Computed values

formula & space group & system & method & result \\
\hline
CoGeMn2 & P4/mmm & substitutional As on the Ge site, sublattice concentration 1/8 & SOGGA & density of states N(E) averaged over approximately E_F ± 0.4 eV 0.896 states/eV per atom; spin polarization P close to the Fermi level -11.02 %; net spin magnetic moment per cell 40.34 Bohr magnetons; largest single-site spin moment (m_max) 2.191 Bohr magnetons \\
H16Mg7Ti & Fm-3m & - & DFT-HSE06 & density of states N(E) averaged over approximately E_F ± 0.4 eV 0.029 states/eV per atom; largest single-site spin moment (m_max) 0.975 Bohr magnetons \\
Pd13Te3 & Fd-3m & substitutional Pb on the Pd site (next to 10 Pd and 4 Te), sublattice concentration 1/26 & optB88-vdW & density of states N(E) averaged over approximately E_F ± 0.4 eV 0.645 states/eV per atom \\
P4S3Sc8Se & Fmm2 & - & DFT-PBEsol & density of states N(E) averaged over approximately E_F ± 0.4 eV 0.356 states/eV per atom; alloy formation enthalpy from the Pmmn parent compounds Sc2PSe and Sc2PS 3.307 meV/atom \\
AsHfSbZr & P-3m1 & - & DFT-HSE06 & density of states N(E) averaged over approximately E_F ± 0.4 eV 0.239 states/eV per atom \\
Ti3NbN & R-3m & W substituting for Nb, 1 in 7 & HSE03 & density of states N(E) averaged over approximately E_F ± 0.4 eV 0.474 states/eV per atom \\
SrVNiAs2 & I-4m2 & Cu substituting for Ni, 1 in 5 & DFT-r2SCAN & density of states N(E) averaged over approximately E_F ± 0.4 eV 0.388 states/eV per atom; spin polarization P close to the Fermi level 55.51 %; net spin magnetic moment per cell 6.096 Bohr magnetons; largest single-site spin moment (m_max) 1.621 Bohr magnetons \\
C15 Os2Th & - & - & DFT-r2SCAN & density of states N(E) averaged over approximately E_F ± 0.4 eV 0.899 states/eV per atom \\